Task: estimate the LDA (VWN) result for Ru₂FePb(110) surface in Fm3̄m (11.0 Å thick film).
Answer: computed band gap 0.0 eV